Computed values

cubic Mn4N (space group P-43m) by revPBE -> density of states within about 0.2 eV of the Fermi level 1.242 states/eV per atom
cubic perovskite BaMoO3 (space group Pm-3m) by r2SCAN -> density of states within about 0.2 eV of the Fermi level 0.379 states/eV per atom